DFT results

DFT-r2SCAN gives C at the O position adjacent to C at the O position in baddeleyite (ZrO2) (defect charge +1, O site with CN = 3, C1 point symmetry) a d(C–C) at the defect of 1.294 Å and a net spin magnetic moment of 1 μB.